{"compound": "platinum disulfide (PtS2)", "system": "nanosheet", "method": "r2SCAN", "conduction band minimum below the vacuum level [eV]": 4.63}
{"compound": "ordered ZrS1.5Se0.5", "system": "nanosheet", "method": "LDA", "conduction band minimum below the vacuum level [eV]": 6.00}
{"compound": "ordered In0.75Ga0.25Se", "system": "nanosheet, biaxial in-plane strain ε = +2%", "method": "revPBE+D3", "remark": "doubtful", "conduction band minimum below the vacuum level [eV]": 4.07}
{"compound": "HfSn2SSe5", "system": "sheet, +1% uniaxial strain along a shortest lattice vector", "method": "PBE", "remark": "doubtful", "conduction band minimum below the vacuum level [eV]": 5.63}
{"compound": "Zn2PI", "system": "sheet", "method": "HSE06@PBE", "remark": "doubtful", "conduction band minimum below the vacuum level [eV]": 2.85}
{"compound": "ordered BiAsSe0.5TeS1.5", "system": "nanosheet", "method": "PBE+D4", "conduction band minimum below the vacuum level [eV]": 4.53}
{"compound": "YGdBr6", "system": "nanosheet, biaxial in-plane strain ε = +1%", "method": "PBE", "conduction band minimum below the vacuum level [eV]": 5.24}
{"compound": "Bi3SbTe6", "system": "nanosheet, biaxial in-plane strain ε = +2.4%", "method": "HSE06", "conduction band minimum below the vacuum level [eV]": 4.61}
{"compound": "ordered BiBrCl0.5I1.5", "system": "nanosheet", "method": "PBEsol+D3", "remark": "doubtful", "conduction band minimum below the vacuum level [eV]": 3.80}
{"compound": "ordered Sc2Se0.5S2.5", "system": "nanosheet", "method": "PBEsol0", "remark": "doubtful", "conduction band minimum below the vacuum level [eV]": 4.75}
{"compound": "Al2SeS", "system": "sheet", "method": "PBEsol+SOC", "conduction band minimum below the vacuum level [eV]": 4.07}
{"compound": "ordered Hf0.5Ti0.5STe0.25Se0.75", "system": "nanosheet", "method": "revPBE", "remark": "doubtful", "conduction band minimum below the vacuum level [eV]": 5.26}
{"compound": "zirconium diselenide (ZrSe2)", "system": "nanosheet, +1.5% in-plane uniaxial strain perpendicular to the shortest lattice vector", "method": "PBE", "conduction band minimum below the vacuum level [eV]": 5.13}
{"compound": "ordered Cd0.5Zn0.5Br2", "system": "nanosheet", "method": "PBE+D3", "conduction band minimum below the vacuum level [eV]": 3.87}
{"compound": "Zn2PBr", "system": "nanosheet", "method": "PBEsol", "remark": "doubtful", "conduction band minimum below the vacuum level [eV]": 4.05}
{"compound": "ordered Hf0.5Zr0.5S2", "system": "nanosheet, biaxial in-plane strain ε = +1.5%", "method": "r2SCAN", "conduction band minimum below the vacuum level [eV]": 5.12}
{"compound": "Sn3HfSe6S2", "system": "nanosheet, biaxial in-plane strain ε = -0.75%", "method": "PBEsol", "conduction band minimum below the vacuum level [eV]": 5.77}
{"compound": "GaSbTe3", "system": "sheet", "method": "r2SCAN", "remark": "doubtful", "conduction band minimum below the vacuum level [eV]": 4.78}
{"compound": "ordered Hf0.5Ti0.5SSe", "system": "nanosheet, biaxial in-plane strain ε = +1.5%", "method": "PBEsol", "conduction band minimum below the vacuum level [eV]": 5.46}
{"compound": "cadmium bromide (CdBr2)", "system": "nanosheet", "method": "PBE0@PBE", "conduction band minimum below the vacuum level [eV]": 3.13}
{"compound": "MoSeTe", "system": "nanosheet", "method": "PBEsol", "remark": "doubtful", "conduction band minimum below the vacuum level [eV]": 4.65}
{"compound": "H2FeO2", "system": "nanosheet, biaxial in-plane strain ε = +0.5%", "method": "r2SCAN", "conduction band minimum below the vacuum level [eV]": 1.07}
{"compound": "NiCdCl4", "system": "nanosheet", "method": "PBEsol", "conduction band minimum below the vacuum level [eV]": 5.58}
{"compound": "ordered WS1.5Se0.5", "system": "nanosheet, uniaxial strain εxx = +2%, x ∥ shortest lattice vector", "method": "vdW-DF-cx", "remark": "doubtful", "conduction band minimum below the vacuum level [eV]": 3.71}